Computed values

4H-SiC(0001̄) that is otherwise covered with H, reaction GeH4(g) → GeH3* + H* (dissociative adsorption) at two neighbouring top atoms (bare C and bare C), A = 0.98 nm² per surface cell
functional: r2SCAN+rVV10
length of the new Ge-C bond in the product: 1.96 Å
length of the new H-C bond in the product: 1.10 Å